{"formula": "diamond cubic Si", "sg": "Fd-3m", "case": "interstitial Sc, charge 0, spin 3/2, about Td symmetry, nucleus: Sc with 10 Si at 2.50 to 2.79 Å, part of the defect and with the most spin", "xc": "DD-PBE0 on HSE06 geometries", "remark": "transition-metal guests' couplings missed their lab check; the ground state is unsure; sensitive to the k-mesh; the orbital term is left out, and may be large", "scandium-45 isotropic hyperfine constant [MHz]": -10.2, "anisotropic hyperfine constant b of ⁴⁵Sc (A∥ = a + 2b) [MHz]": 0.00}
{"formula": "low quartz (silicon(IV) oxide)", "case": "Sc on the Si site (Sc(Si)), charge +1, spin 1, about C1 symmetry, nucleus: Sc with 5 O at 1.85 to 2.32 Å, part of the defect, 3.27 Å from the atom with the most spin", "xc": "PBEsol on HSE06 geometries", "remark": "transition-metal guests' couplings missed their lab check; a lower, rearranged state exists", "scandium-45 isotropic hyperfine constant [MHz]": -7.31, "anisotropic hyperfine constant b of ⁴⁵Sc (A∥ = a + 2b) [MHz]": -0.21}